## tetragonal Sc$_{6}$Ru$_{4}$CuAu [I4/mmm]
MS-B86bl results
remark: doubtful: it includes the strain energy of another functional's geometry
mixing enthalpy with respect to P4/mmm Sc$_{3}$Ru$_{2}$Au and P4/mmm Sc$_{3}$Ru$_{2}$Cu: -3.788 meV atom⁻¹